Calculated properties

We ran PBE on Al1 Ga5 P6 [#8] (uniaxially strained by -1% along [010]) and found that its harmonic average of the effective mass of holes over crystal directions is 0.225 m0, its strain energy is 0.934 meV/atom and its uniaxial normal stress (compression negative) is -1.342 GPa.
We ran PBEsol on ordered Ba0.5Ca0.5TiO3 [#225] (using the BaSrTi2O6 cell parameters) (remark: doubtful) and found that its harmonic average of the effective mass of holes over crystal directions is 1.150 m0.
We ran WC on CdCl2 [P42/mnm] (remark: doubtful) and found that its harmonic average of the effective mass of holes over crystal directions is 1.606 m0.
We ran LDA on Ge2 Sb1 Te5 Y1 [#156] and found that its harmonic average of the effective mass of holes over crystal directions is 0.155 m0.
We ran PBEsol on O6 Pb2 Sn1 Ti1 [#99] ((110) plane strained biaxially by +3.6%, remaining dimensions unchanged) and found that its harmonic average of the effective mass of holes over crystal directions is 0.748 m0 and its direction-averaged in-plane stress σip (positive for tension) is 8.501 GPa.
When Al2PAs [P-4m2] (on the lattice of Ga2PAs) is calculated with PBEsol+D3(BJ)+SOC, the harmonic average of the effective mass of holes over crystal directions is 0.306 m0.
We ran r2SCAN+rVV10 on SnGe4SeTe4 [Cm] (-3% biaxial strain in the (100) plane) (remark: doubtful: the gap is so narrow that the bands may be inverted) and found that its harmonic average of the effective mass of holes over crystal directions is 0.159 m0.
We ran PBE+D3(BJ) on demicheleite-(Br) (bismuth sulfobromide) (uniaxially strained by +2.25% along [010]) and found that its harmonic average of the effective mass of holes over crystal directions is 0.753 m0, its strain energy is 1.848 meV/atom and its uniaxial normal stress (compression negative) is 0.983 GPa.